Computed values

[r²SCAN+rVV10] LaCN₂I in P2₁/m (remark: doubtful): directionally averaged hole effective mass (harmonic mean) = 0.605 mₑ
[HLE16] Sr₂BaPbTe₄ in P2/m: directionally averaged hole effective mass (harmonic mean) = 0.980 mₑ
[rev-vdW-DF2] PbSb2O6-type CaSb₂O₆, biaxially strained by -4.5% in the (0001) plane (remark: doubtful): directionally averaged hole effective mass (harmonic mean) = 2.321 mₑ
[DFT (r2SCAN)] LiBrF₄ in I4̄: directionally averaged hole effective mass (harmonic mean) = 4.389 mₑ, arithmetic mean of the Voigt and Reuss shear moduli = 4.95 GPa, Young's modulus (Voigt–Reuss–Hill average) = 13.21 GPa, C11 = 34.45 GPa, C12 = -0.26 GPa
[DFT (r2SCAN)] MgScNS in P4/mmm: directionally averaged hole effective mass (harmonic mean) = 0.365 mₑ
[r²SCAN+SOC] FrKAg₂Te₂ in P3̄m1: directionally averaged hole effective mass (harmonic mean) = 0.145 mₑ
[DFT (r2SCAN)] Ba₂TlInBr₅Cl in P1 (remark: doubtful): directionally averaged hole effective mass (harmonic mean) = 2.149 mₑ
[DFT (PBEsol)] CsNaK₄I₆ in C2/m: directionally averaged hole effective mass (harmonic mean) = 1.077 mₑ, arithmetic mean of the Voigt and Reuss shear moduli = 5.89 GPa, Young's modulus (Voigt–Reuss–Hill average) = 15.15 GPa, max. Γ phonon freq. (computed cell) = 131.3 cm⁻¹, formation energy referenced to the P3̄m1 phases of NaK₂I₃ and CsK₂I₃ = 12.57 meV per atom, Poisson's ratio from the Hill-averaged bulk and shear moduli = 0.287
[DFT (r2SCAN)] Cu2Hg2Sc2TeS5 in P1 (remark: doubtful): directionally averaged hole effective mass (harmonic mean) = 1.084 mₑ
[DFT (PBEsol)] Sr₃CaSe₄ in Pm3̄m: directionally averaged hole effective mass (harmonic mean) = 0.392 mₑ, arithmetic mean of the Voigt and Reuss shear moduli = 30.30 GPa, Young's modulus (Voigt–Reuss–Hill average) = 74.81 GPa, max. Γ phonon freq. (computed cell) = 160.9 cm⁻¹, formation energy referenced to the Fm3̄m phases of SrSe and CaSe = 18.01 meV per atom, Poisson's ratio from the Hill-averaged bulk and shear moduli = 0.235
[r²SCAN+rVV10+SOC] AlGeTe3 in P-31m: directionally averaged hole effective mass (harmonic mean) = 0.230 mₑ
[DFT (PBEsol)] K₄Se₃S in P3m1: directionally averaged hole effective mass (harmonic mean) = 0.835 mₑ, arithmetic mean of the Voigt and Reuss shear moduli = 9.41 GPa, Young's modulus (Voigt–Reuss–Hill average) = 23.70 GPa, max. Γ phonon freq. (computed cell) = 353.4 cm⁻¹, formation energy referenced to the P63/mmc phases of KS and KSe = 5.350 meV per atom, Poisson's ratio from the Hill-averaged bulk and shear moduli = 0.259
[DFT (LDA)] RbK2P in Fm-3m: directionally averaged hole effective mass (harmonic mean) = 0.954 mₑ, arithmetic mean of the Voigt and Reuss shear moduli = 11.34 GPa, Young's modulus (Voigt–Reuss–Hill average) = 28.64 GPa, C11 = 28.53 GPa, C12 = 15.92 GPa
[optPBE-vdW] Li2NbBiO6 in R-3: directionally averaged hole effective mass (harmonic mean) = 2.237 mₑ
[vdW-DF-C09] Ge₂LaNbO₆ in R3: directionally averaged hole effective mass (harmonic mean) = 1.960 mₑ
[DFT (r2SCAN)] Na₅LiTePo₂ in Imm2 (remark: doubtful): directionally averaged hole effective mass (harmonic mean) = 0.580 mₑ